DFT results

Within DFT-PBEsol, monoclinic AgCdGaTe2Se (space group Cc, No. 9) is found to have an enthalpy of mixing ΔH_mix from the Cc end members AgCdGaTe3 and AgCdGaSe3 of -1.930 meV atom⁻¹.